First-principles data

crystal & symmetry & case & functional & remark & result \\
\hline
Nb$_2$MoTe$_6$ & C2/m, No. 12 & 2D sheet, 1 layer thick & r²SCAN+D3(BJ) & - & average nearest-neighbor distance ⟨d$_{NN}$⟩ 2.729 Å; z$_{max}$ − z$_{min}$ of the atomic positions 3.958 Å; unit-cell edge length a 3.613 Å; length of lattice vector b 18.73 Å \\
YCu$_3$Al$_2$ & Cmcm, No. 63 & - & vdW-DF2 & - & electronic density of states near the Fermi level (within about 0.4 eV) 0.435 states/eV per atom \\
WSSe & Pm, No. 6 & 2D sheet, 2-layer slab & rVV10 & doubtful & E$_{vac}$ − E$_{CBM}$ 4.02 eV \\
TaNb$_{11}$ & - & thin film exposing the (001) face, ~15 Å thick & HSEsol & - & electronic density of states near the Fermi level (within about 0.2 eV) 0.754 states/eV per atom \\